crystal  symmetry  system  functional  remark  result
Ag1 B1 Pb1  P6₃/mmc  -  GGA-PBEsol  -  density 9.633 g/cm³; mean distance to the nearest neighbour 2.556 Å; lattice constant a 3.974 Å; lattice constant c 8.214 Å; mean distance from the Pb site to its 3 nearest neighbours 2.294 Å
Al3 N1 Sb2  P3m1  -2.4% equibiaxial strain in (0001)  PBEsol+D3(BJ)  doubtful  density of states at the Fermi level 0.373 states/eV per atom